{"formula": "WAl5", "sg": "P6322", "case": "Ti_Al (site 1 of 3), site fraction 1/40", "xc": "hybrid DFT (HSE06)", "DOS within ~0.4 eV of E_F [states/eV per atom]": 0.187}
{"formula": "PdPtSb2", "sg": "P-3m1", "case": "neutral Pd_Sb, simulation box of 36 atoms", "xc": "hybrid DFT (HSE06)", "DOS within ~0.4 eV of E_F [states/eV per atom]": 0.393}
{"formula": "Ca3Mg8La", "sg": "R3m", "case": "neutral Ca_i, simulation box of 48 atoms", "xc": "HISS", "DOS within ~0.4 eV of E_F [states/eV per atom]": 0.533}
{"formula": "CaRhAl11", "sg": "P-1", "xc": "DFT (r2SCAN)", "DOS within ~0.4 eV of E_F [states/eV per atom]": 0.347}